Computed values

At the HSEsol level, a NaLiBe2P2(11-20) slab (P-3m1) (9.1-Å-thick slab) shows a theoretical band gap of 2.0 eV.